HgZnSn2P4 in I-42m, (100) facet by r2SCAN => specific surface energy 0.66 J m⁻²
Sr3CrO5 in P4/ncc by HSE06 => calculated minimum direct band gap 3.65 eV
Zr2FeAl3 in P63/mmc by r2SCAN => shear modulus 91 GPa, Young's modulus 219 GPa
NaNi28Zn22Ga5 in C2/m by r2SCAN => mean atomic volume 11.7 Å³/atom